Calculated properties

At the harmonic transition-state theory on rev-vdW-DF2 level, the reaction CuCl* + Zn* → ZnCl* + Cu* on Cu(111) (remark: this method missed its lab check on barriers; the saddle is only one stage's, and another may be higher; DFT didn't follow the whole path) shows a log10 of the backward rate constant in site⁻¹ s⁻¹ at 300 °C and unit coverages of 11.9.

At the DFT-PBEsol level, interstitial Mn in rutile SnO2 (space group P42/mnm) (in the lowest form on its migration path) (remark: the supercell may bias an open shell's anisotropy; not checked against measurements) shows a lowest principal value of the elastic dipole tensor for q = +3, EF = E_VBM (positive = expansive) of 7.8 eV, an elastic dipole tensor, middle principal component, q = +3, EF at VBM, positive if the defect expands the lattice of 9.1 eV and a highest elastic dipole principal value for the defect with charge +3, Fermi level at the top of the valence band (expansion positive) of 16.2 eV.

At the ωB97M(2)//PBE0-D3(BJ) level, the gas-phase reaction Zr(NMe2) → Zr + NMe2 (remark: not checked against measurements; a ground state's spin is unsure; spin-orbit coupling is treated only roughly) shows a bond dissociation enthalpy at 298 K of 339.4 kJ mol⁻¹.

At the DFT (r2SCAN) level, V_O with added Cl near the a-SiO2/a-InGaZnO4 interface (model 2) (1.2 Å from interface 1 on the amorphous InGaZnO4 side) (remark: one site in one model; not checked against measurements) shows a binding energy of Cl relative to a free Cl atom (positive if bound), charge state +1 before and after binding of 4.29 eV.